First-principles data

Compound  Case  Method  Remark  Result
AB-type thermal ALD cycle for Mo on Mo(110) (A = Mo((CH₃)₃CN)2Cl₂, B = HCOOH)  doses: 10 Pa for 2 s then 100 Pa for 10 s, with 5 s purges  a mean-field microkinetic model on RPBE//rev-vdW-DF2 (worse than guessing on published processes)  this model missed its lab check; the model has no sink for the precursor's carbon, so any that stays limits growth; saturation is unsure, as dense layers rebuild the surface; no growth of Mo, with solid C favoured; that may be false, as this functional puts deposition too far uphill  net growth per cycle of molybdenum at a deposition temperature of 100 °C 0.00 atoms/nm²; net growth per cycle of molybdenum at a deposition temperature of 200 °C 0.00 atoms/nm²; net growth per cycle of molybdenum at a deposition temperature of 300 °C 0.00 atoms/nm²
thermal ALD of MoSi2 on Si-terminated tetragonal MoSi2(112) from MoO2Cl2, then SiH2I2  doses: 10 Pa for 2 s then 100 Pa for 10 s, with 5 s purges  a mean-field microkinetic model on optB88-vdW//rev-vdW-DF2 (worse than guessing on published processes)  this model missed its lab check; some by-products' volatility is assumed; saturation is unsure, as dense layers rebuild the surface; no growth of MoSi2, with solid SiO2 favoured; that may be false, as this functional puts deposition too far uphill  net growth per cycle of molybdenum at a deposition temperature of 100 °C 0.00 atoms/nm²; net growth per cycle of silicon at a deposition temperature of 100 °C 0.00 atoms/nm²; net growth per cycle of molybdenum at a deposition temperature of 400 °C 0.00 atoms/nm²; net growth per cycle of silicon at a deposition temperature of 400 °C 0.00 atoms/nm²
thermal ALD cycle MoO₂Br₂ → purge → SiH₄ → purge → H₂ → purge for Mo₃Si on the Si-terminated (110) surface of Mo₃Si  doses: 10 Pa for 2 s then 100 Pa for 10 s then 100 Pa for 10 s, with 5 s purges  a mean-field microkinetic model on RPBE//rev-vdW-DF2 (worse than guessing on published processes)  this model missed its lab check; some by-products' volatility is assumed; saturation is unsure, as dense layers rebuild the surface; no growth of Mo3Si, with solid SiO2 favoured; that may be false, as this functional puts deposition too far uphill  net growth per cycle of molybdenum at a deposition temperature of 100 °C 0.00 atoms/nm²; net growth per cycle of silicon at a deposition temperature of 100 °C 0.00 atoms/nm²; net growth per cycle of molybdenum at a deposition temperature of 200 °C 0.086 atoms/nm²; net growth per cycle of silicon at a deposition temperature of 200 °C 0.17 atoms/nm²